Zr-substituted wurtzite Al0.75Sc0.25N (cation-site fraction 18.8%) with compensating cation vacancies (cation-site fraction 6.25%), stress-free, one quasi-random Al24Sc12Zr9N48 cell
functional: DFT (LDA)
remark: the same calculation in r2SCAN+rVV10 missed its lab check
high-frequency dielectric constant perpendicular to the c axis: 6.11
optical dielectric constant along the c-axis: 6.66